formula  symmetry  system  functional  result
orthorhombic ScPb2TaO6  Pmm2, No. 25  -2% uniaxial strain along [001]  MACE-MPA-0 (machine-learned potential)  energy relative to the unstrained cell 1.559 meV/atom; uniaxial stress, positive in tension -1.929 GPa
trigonal Cd2HgS2Se  P3m1, No. 156  +0.8% biaxial strain in the (0001) plane  PBE+D3(BJ)  energy relative to the unstrained cell 0.880 meV/atom; mean in-plane stress, positive in tension 0.658 GPa
tetragonal ordered BaZr0.5Ti0.5O3  P4mm, No. 99  +3% biaxial strain in the (001) plane, other dimensions held  PET-MAD-S 1.6 (machine-learned potential)  energy relative to the unstrained cell 26.94 meV/atom; mean in-plane stress, positive in tension 9.595 GPa
cubic BaGd  Pm-3m, No. 221  +2% biaxial strain in the (001) plane, other dimensions held  SevenNet-0 (machine-learned potential)  energy relative to the unstrained cell 3.132 meV/atom; mean in-plane stress, positive in tension 0.502 GPa